Calculated properties

compound; symmetry; case; theory; remark; result
KNaIn2Si2; P4mm; -; HSEsol; -; density of states within about 0.2 eV of the Fermi level 0.121 states/eV per atom
RhGaS; Pmn2₁; under uniaxial strain of -1% in the [010] direction; DFT (r2SCAN); -; lowest optical phonon at the zone centre (negative if imaginary) 87.33 cm⁻¹
CdHg₂MgSSe₃; Pm; -; hybrid DFT (HSE06); -; calculated band gap 1.17 eV
Y₃Cu₃SiGe₂; P-62m; -; PET-OMat-S (machine-learned potential); -; "shear modulus (Hill average) 52.10 GPa; Young's modulus (Hill average) 131.4 GPa; elastic constant C11 137.4 GPa; elastic constant C12 62.08 GPa; elastic constant C13 66.11 GPa; elastic constant C33 167.7 GPa"
LiBeZrAu; F-43m; -; DFT (PBEsol); doubtful; hole mass (harmonic mean over directions) 1.126 m_e
BaPdSnSi₂; I4mm; lattice parameters set to BaPdGeSi₂ values; DFT (r2SCAN); -; "density of states within about 0.2 eV of the Fermi level 0.310 states/eV per atom; Drude plasma energy (mean over directions) 5.097 eV; Drude plasma energy (in the basal plane) 5.609 eV; Drude plasma energy (along c) 3.876 eV; resistivity times mean free path, ρλ (mean over directions) 16.19 10⁻¹⁶ Ω m²; resistivity times mean free path, ρλ (in the basal plane) 13.60 10⁻¹⁶ Ω m²"
HfZr₃Zn₂; P4mm; lattice parameters set to HfZr₃Au₂ values; DFT (r2SCAN); -; resistivity times mean free path, ρλ (along c) 22.42 10⁻¹⁶ Ω m²
Sc₂Pd₂ZnAu; Amm2; -; PET-MAD-S 1.6 (machine-learned potential); -; bulk modulus 105 GPa
Y₂HfInN; P4/mmm; -; HSE12s; -; calculated band gap 0.00 eV
LaY₃Sb₂Se₂; Pm; ε_biax = -1% in the (100) plane; hybrid DFT (HSE06); -; calculated band gap 0.00 eV
ScPtSn; F-43m; -; WC; -; "density of states within about 0.2 eV of the Fermi level 0.907 states/eV per atom; mean Fermi velocity 3.488 10⁵ m/s"
ZnPd₂In; Fm-3m; -; DFT (PBEsol); -; "density of states within about 0.2 eV of the Fermi level 0.368 states/eV per atom; mean Fermi velocity 9.652 10⁵ m/s"
Zr2NbC2N; P-3m1; -; PET-OMAD-S (machine-learned potential); -; energy of formation -1.24 eV per atom
CaScCu2Ga2; P-3m1; -; DFT-LDA; without LO-TO splitting; top optical phonon 251 cm⁻¹
BeInAlSeS3; P1; -; mBEEF; -; energy of mixing from BeInAlSe4 and BeInAlS4 in the I-4 structure 4.004 meV/atom
Ti₂VSi₂; P4/mbm; -; hybrid DFT (HSE06); -; lowest optical phonon at the zone centre (negative if imaginary) 146.2 cm⁻¹
Mg₃ZnO₄; R-3m; -; HSE06+BSE; -; "binding energy of the lowest direct exciton 0.694 eV; refractive index at 589 nm with excitons 1.831"
Ba₂NiCu; Amm2; -; MACE-MPA-0 (machine-learned potential); doubtful: it relaxed to a cell whose proportions differ from the given one's by over 8%; energy of formation 0.02 eV per atom
HfTi₂Os₃Al₆; Imm2; -; DFT (PBEsol); -; volume 14.7 Å³ per atom
Cu₂ZnBr₄; P-42m; -; HISS; -; bulk modulus 24 GPa
chalcopyrite ZnGeSb₂; -; -; DFT (PBEsol); -; bulk modulus 52 GPa
PtZn₂Al; P4/mmm; -; hybrid DFT (HSE06); -; calculated band gap 0.00 eV
BiAlF₆; R-3; lattice parameters set to BiGaF₆ values; DFT (PBEsol); -; static permittivity 8.3
Cu₂ZnCl₄; P-42m; -; MS-B86bl; -; volume 22.7 Å³ per atom